Simulation summary

At the r2SCANh level, Be16OS7Te8 in I-4 shows a formation energy of -0.8 eV/atom.

According to DFT (r2SCAN), O9Sr2V5 in P4/mmm has a formation energy of -2.8 eV/atom.

At the r2SCAN+U level, Li4MnO12W3 in P1 shows a formation energy of -2.3 eV/atom.

At the r2SCAN+rVV10 level, Br6FeIr in P-31c shows a formation energy of -0.5 eV/atom.